Computed values

Q: What does TASK on r²SCAN geometries give for C-doped InN (P63mc, 2.78% of In sites substituted, 8.9×10²⁰ cm⁻³) (neutral dopant superlattice, lattice fixed at the undoped r2SCAN value, Cs site, without SOC) (remark: not checked against measurements)?
A: The ratio of doped to pristine band group velocity at the Fermi level, with supercell folding corrected for is 0.87, the Bloch character of the unfolded band at the Fermi energy is 77 %, the proportion of the band's wavefunction weight on C sites at E = EF is 2.6 % and the projection of the pristine host band onto the atom the dopant replaces, at the Fermi surface is 1.1 %.

Q: What does r²SCAN ΔSCF give for the copper interstitial paired with a scandium dopant on a hafnium site in baddeleyite-type hafnium oxide (charge 0, atom: Cu with 5 O at 2.00 to 2.25 Å, 1 Sc at 2.44 Å and 2 Hf at 2.65 to 2.82 Å, part of the defect) (remark: such values missed their lab check, which had only other elements)?
A: The Cu 2p BE shift referenced to the copper-on-hafnium defect with charge -3 is 2.50 eV, the initial-state contribution to the Cu 2p core-level shift relative to substitutional Cu on the Hf site in charge state -3 is 2.71 eV and the final-state relaxation contribution to the Cu 2p BE shift (reference: Cu on the Hf sublattice at charge -3) is -0.21 eV.

Task: estimate the transition-state theory with Eckart tunneling on r²SCAN-D4//ωB97X-D3(BJ) result for gas-phase oxidative addition of Si2H6 at Rh(C2H4)2(acac) to form Rh(C2H4)2(SiH3)2(acac) (acac: acetylacetonate) (remark: the same calculation in ωB97M-V missed its lab check on rates; may be far slower at low pressure).
Answer: log10 rate constant (cm3 molecule-1 s-1, 100 °C, high-P limit) -22.4, log10 rate constant (cm3 molecule-1 s-1, 200 °C, high-P limit) -20.8, log10 rate constant (cm3 molecule-1 s-1, 300 °C, high-P limit) -19.8 and log10 rate constant (cm3 molecule-1 s-1, 400 °C, high-P limit) -19.0

Task: estimate the r2SCAN meta-GGA result for a Ga atom (bonded to 4 O at 1.84 to 1.92 Å) in amorphous Ga-Zn oxide (Ga:Zn = 1:2) (defect-free, quenched sample 7) (remark: such values missed their lab check; a learned potential made the glass).
Answer: quadrupole interaction constant C_Q of the ⁷¹Ga nucleus 14.4 MHz and asymmetry parameter η of the electric field gradient tensor 0.60

Task: estimate the r²SCAN ΔSCF on r²SCAN+rVV10 geometries result for a C atom (in CO2; bonded to 2 O, and to N of the surface) of reacted CO2 (turned into CHNO2 (with NH from the slab, on Ti)) on fully NH-covered TiN(111), with NH on the N sites that continue the bulk lattice (surface concentration Γ = 1.08 nm⁻²) (remark: its lab check passed, but had no case like this; an idealized termination; other products may be lower).
Answer: EB(C 1s) (EF = 0, calibrated to one experimental line) 288.03 eV

Task: estimate the r²SCAN+rVV10 on rev-vdW-DF2 geometries result for an ordered monolayer of the sulfonic acid C18H38O3S (R-SO3H → RSO3* + ½ H2, R = octadecyl) on bare (110)-oriented tantalum surface (remark: this kind of calculation missed its lab check).
Answer: grafting density σ with minimum energy per molecule (σ = 3.72, 4.35 or 5.21) 3.72 molecules/nm²

Q: What does r²SCAN ΔSCF on r²SCAN+rVV10 geometries give for an O atom (in C2H5O; bonded to C, and to Ti of the surface; accepting an H bond from O) of the adsorbed product of the step OH* + EtOH → OEt* + H2O on surface-hydroxylated anatase TiO2(001) (4.7 OH_t/nm²) (surface concentration Γ = 0.78 nm⁻²) (remark: not checked against measurements; the real surface's full reconstruction is left out; the product may have lower forms)?
A: The core-level O 1s binding-energy shift relative to O bonded to H and C in gaseous EtOH is -1.97 eV, the initial-state part of the O 1s shift (relative to O bonded to H and C in gaseous EtOH) is 1.17 eV and the final-state (screening) part of the O 1s shift (relative to O bonded to H and C in gaseous EtOH) is -3.14 eV.

Task: estimate the PBEsol on HSE06 geometries result for an aluminum dopant on a silicon site in ZrSiO4 (zirconium silicate) in #141 (charge +1, spin 1, about C2 symmetry, nucleus: O with 1 Al at 1.79 Å and 2 Zr at 2.23 to 2.38 Å, with the most spin, mean of 2 alike) (remark: a lower, rearranged state exists; not a gapped ground state in this method).
Answer: isotropic hyperfine interaction with the oxygen-17 nucleus -8.94 MHz, anisotropic ¹⁷O hyperfine coupling constant b (A∥ = a + 2b) -32.2 MHz, nuclear quadrupole coupling constant of ¹⁷O -6.01 MHz and integrated spin magnetization in the atom's Voronoi volume 0.500 electrons

Task: estimate the binary-encounter-Bethe (BEB) theory on G0W0 levels//ωB97X-D3(BJ) result for gaseous Al(iBu)2 (name: diisobutylaluminium) (remark: this method missed its lab check).
Answer: maximum total ionisation cross section by electron impact 27.9 Å²

Q: What does rev-vdW-DF2//r²SCAN+rVV10 give for the removal of one surface atom as SiBr4(g) on (111) surface of CoSi2, terminated by a Si-Co-Si trilayer and initially bare, after adsorbing 16.4 Br per square nanometre (cell area 1.10 nm²) (remark: not checked against measurements; a rebuilt layer, which a real surface needn't reach; an upper bound; r2SCAN+rVV10's magnetism here may be an artefact)?
A: The minimum removal energy over the sites sampled, any ligands coming from the surface is 0.50 eV.

Task: estimate the r2SCAN meta-GGA result for an O atom (bonded to 3 In and 1 Zn; 2.94 Å from the defect) at an O vacancy holding one H (charge +1; as H on metal; the missing O was bonded to 1 In and 2 Zn; nearest metals Zn at 1.8 Å, In at 2.0 Å, Zn at 2.6 Å, Zn at 3.4 Å and Zn at 3.4 Å) in amorphous In-Ga-Zn oxide (In:Ga:Zn = 2:1:3) (remark: such values missed their lab check; a learned potential made the glass).
Answer: ¹⁷O quadrupole coupling constant (C_Q) -2.80 MHz and asymmetry parameter η of the electric field gradient tensor 0.51

Task: estimate the HSE06 hybrid DFT result for interstitial H in amorphous In-Ga-Zn oxide (In:Ga:Zn = 10:1:1) (177-atom sample no. 7) (remark: a learned potential made the glass; the activation energy is too high, to judge by measurements).
Answer: long-range Em from the lowest-energy site in the +1 charge state 1.26 eV